DFT results

CaSc4O6 (space group Cmcm) by r2SCAN -> plasma frequency 2.92 eV, rms Fermi velocity 3.42 ×10⁵ m/s, resistivity times mean free path 21.4 ×10⁻¹⁶ Ω m², lowest plasma frequency 0.89 eV, highest plasma frequency 3.77 eV, resistivity times mean free path along best axis 13.7 ×10⁻¹⁶ Ω m²
triclinic C₁₀H₂₀N₂O₂ (space group P1̄) by r2SCAN + SOC -> valence spin splitting 0.00 meV, valence spin splitting coefficient α 0.00 eV Å, conduction spin splitting 0.00 meV, conduction spin splitting coefficient α 0.00 eV Å